1. KSnO₂ (space group P1̄): r2SCAN+rVV10 shear modulus 23 GPa, E-modulus 58 GPa
2. Sr₃Ac₂Ge₄ (space group P2₁/c): r2SCAN heat of formation -0.79 eV per atom